Calculated properties

compound & symmetry & case & theory & theoretical minimum direct band gap [eV] \\
\hline
ordered Ge0.375Si0.625 & No. 6 & uniaxial strain ε = -1.6% along [100] & HSEsol & 0.593 \\